Computed values

* YRuSb (F-43m, no. 216): r2SCAN meta-GGA formation energy from the elements -0.55 eV per atom
* A15 V3Ni: r2SCAN meta-GGA ρ_calc 7.03 g/cc, energy relative to competing phases -50 meV/atom, cohesion energy 4.84 eV per atom, density of states at the Fermi level 0.97 per eV per atom